Simulation summary

Ga(N2H5)(OH)(H2O)4³⁺ (aq), octahedral, singlet, ligand bound by 1 amine N, protonated at amine N; ligand, in any protonation state: hydrazine; B3LYP-D4/C-PCM with no outer waters; highest harmonic frequency 3815 cm^-1
[Al(C3H7NO2)(OH)(H2O)4]²⁺(aq), octahedral, singlet, ligand bound by 1 carboxyl O, protonated at amine N; ligand, in any protonation state: β-alaninate; B3LYP-D4/C-PCM with no outer waters; highest harmonic frequency 3836 cm^-1
[Al(NCS)(H2O)5]²⁺(aq), octahedral, singlet, ligand bound by 1 N; ligand, in any protonation state: thiocyanate; B3LYP-D4/C-PCM with no outer waters; highest harmonic frequency 3801 cm^-1
[TeF2(OH)2] in water, seesaw geometry, singlet state; B3LYP-D4/C-PCM with no outer waters; highest harmonic frequency 3708 cm^-1
[Si(C6H5O2)(OH)3] in water, tetrahedral, singlet, ligand bound by 1 phenolic O, protonated at phenolic O; ligand, in any protonation state: catecholate; B3LYP-D4/C-PCM with no outer waters; highest harmonic frequency 3816 cm^-1
NO2(1−) (solvent: water), singlet; ligand, in any protonation state: nitrite; B3LYP-D4/C-PCM with no outer waters; highest harmonic frequency 1383 cm^-1
[Sc(OH)(H2O)5]²⁺(aq), octahedral, S = 0; B3LYP-D4/C-PCM with no outer waters; highest harmonic frequency 3885 cm^-1
aqueous [Cu(C2H4N4)(H2O)2]⁺, T-shaped, singlet, ligand bound by 1 ring N, protonated at ring N; ligand, in any protonation state: 3-amino-1,2,4-triazole; B3LYP-D4/C-PCM with no outer waters; highest harmonic frequency 3837 cm^-1